Q: What does PBEsol ΔSCF on HSE06 geometries give for a Si atom (bonded to 3 Si at 2.35 to 2.37 Å; 0.0 Å from the defect's centre; 0.6 Å into the Si0.75Ge0.25 from the interface) at a Si dangling bond (backed by three Si, a centre of the Pb family) (charge -1; 0.6 Å into the Si0.75Ge0.25 from the interface) in a stack of SiO<sub>2</sub>/Si<sub>0.75</sub>Ge<sub>0.25</sub>(110) strained to Si (remark: atoms' shifts narrowly missed their lab check; one small model of the interface; the frozen core made Si's shifts 12% too large in test molecules)?
A: The Si 2p XPS peak shift towards higher binding energy from the mean peak position inside defect-free Si<sub>0.75</sub>Ge<sub>0.25</sub> is -1.32 eV, the initial-state contribution to the Si 2p core-level shift relative to the mean line position inside defect-free Si<sub>0.75</sub>Ge<sub>0.25</sub> is -1.38 eV and the ΔE<sub>B</sub>(Si 2p), final-state component, referred to the average line inside the Si<sub>0.75</sub>Ge<sub>0.25</sub> in the defect-free structure is 0.06 eV.

Q: What does HSE06 ΔSCF give for a Si atom (bonded to 3 C at 1.85 to 1.88 Å; 2.0 Å from the defect's centre; 3.2 Å into the 4H-SiC from the interface at the Si face (0001) of 4H-SiC) at a C vacancy (charge +2; 3.8 Å into the 4H-SiC from the interface at the Si face (0001) of 4H-SiC) in a stack of SiO2 on the polar faces of 4H-SiC (remark: atoms' shifts narrowly missed their lab check; one small model of the interface; the frozen core made Si's shifts 12% too large in test molecules)?
A: The Si 2p CLS vs. the same atom with the defect absent is 1.08 eV.

Task: estimate the HSE06 ΔSCF result for a Si atom (bonded to 3 O at 1.62 to 1.65 Å and 1 Si at 2.63 Å; 1.4 Å from the defect's centre; 3.3 Å into the amorphous SiO2 from the interface) at an O vacancy (charge 0; 3.0 Å into the amorphous SiO2 from the interface) in a stack of SiO2 on Si0.5Ge0.5(001) strained to Si (remark: atoms' shifts narrowly missed their lab check; one small model of the interface; the alloy is an ordered stand-in; the frozen core made Si's shifts 12% too large in test molecules; includes this model's interface dipole).
Answer: Si 2p XPS peak shift towards higher binding energy from the mean peak position inside defect-free Si<sub>0.5</sub>Ge<sub>0.5</sub> 3.82 eV

Q: What does r²SCAN ΔSCF on HSE06 geometries give for a Si atom (bonded to 1 H at 1.67 Å and 4 Si at 2.34 to 2.47 Å; bonded to the added H; 6.5 Å into the Si from the interface) at interstitial H (charge -1; 7.4 Å into the Si from the interface) in a stack of Si<sub>4</sub>O<sub>5</sub>N<sub>2</sub>-on-silicon system with (001) substrate orientation (remark: atoms' shifts narrowly missed their lab check; one small model of the interface; the frozen core made Si's shifts 12% too large in test molecules)?
A: The binding-energy shift of the Si 2p photoemission line from its mean position in the defect-free Si interior is -0.47 eV.

Q: What does HSE06 ΔSCF give for a Si atom (bonded to 3 O at 1.62 to 1.68 Å and 1 Si at 2.48 Å; 1.3 Å from the defect's centre; 3.9 Å into the amorphous SiO2 from the interface) at an O vacancy (charge 0; 5.1 Å into the amorphous SiO2 from the interface) in a stack of Si<sub>3</sub>N<sub>4</sub> with an overlayer of SiO<sub>2</sub> (remark: atoms' shifts narrowly missed their lab check; one small model of the interface; the frozen core made Si's shifts 12% too large in test molecules)?
A: The Si 2p CLS vs. the same atom with the defect absent is -0.59 eV.

Task: estimate the HSE06 ΔSCF result for a Si atom (bonded to 4 O at 1.61 to 1.63 Å; 2.3 Å from the defect's centre; 4.2 Å into the amorphous SiO2 from the interface) at an O vacancy (charge +2; 6.2 Å into the amorphous SiO2 from the interface) in a stack of monoclinic HfO2(001) on amorphous SiO2 (remark: atoms' shifts narrowly missed their lab check; one small model of the interface; includes a wider rearrangement of the stack; not converged with the cell's size; the frozen core made Si's shifts 12% too large in test molecules).
Answer: Si 2p CLS vs. the same atom with the defect absent 0.59 eV

Q: What does PBEsol ΔSCF on r²SCAN geometries give for C on Si's site next to S on C's site in 4H-SiC (space group P63mc) (4H polytype, charge 0, on the C site with 4 Si at 1.88 to 1.90 Å and the Si site with 4 C at 1.88 to 1.89 Å, atom: Si with 3 C at 1.85 Å and 1 S at 2.14 Å, 2.1 Å from the defect) (remark: such values missed their lab check; the frozen core may make Si's shifts 10 to 20% too large)?
A: The silicon 2p core-electron binding energy minus its value at the same site in the defect-free lattice is 0.42 eV and the Si 2p XPS chemical shift vs. the mean of all silicon sites in the defect-free crystal is 0.44 eV.

Q: What does HSE06 ΔSCF give for a Si atom (bonded to 4 Si at 2.34 to 2.37 Å; 3.8 Å from the defect's centre; 6.5 Å into the Si from the other interface) at a Si vacancy (charge 0; 8.6 Å into the Si from the interface) in a stack of SiO<sub>2</sub>-on-silicon system with (110) substrate orientation (remark: atoms' shifts narrowly missed their lab check; one small model of the interface; the frozen core made Si's shifts 12% too large in test molecules)?
A: The binding-energy shift of the Si 2p photoemission line from its mean position in the defect-free Si interior is -0.09 eV.